{"compound": "single Pt adatom at a square-microfacet (A-type) step on the Au(111) surface", "method": "r²SCAN+rVV10", "first-neighbour Au distance at the step foot [Å]": 2.63, "net Bader charge at the bottom of the step [e]": -0.14, "absolute Hirshfeld spin magnetic moment at the base of the step [μ_B]": 0.00}